Simulation summary

According to DFT (r2SCAN), an Y3Ir(100) slab in Pnma, #62 (7.2 Å thick) has a surface energy σ of 1.28 J/m^2.

According to DFT (PBEsol), a MgPb3SnS5(11-20) slab in R3m, #160 (8.1 Å thick) (remark: doubtful: the cells may differ in a second way, such as a distortion that only some of them made, so their differences needn't come from the stated change) has a surface energy σ of 0.33 J/m^2.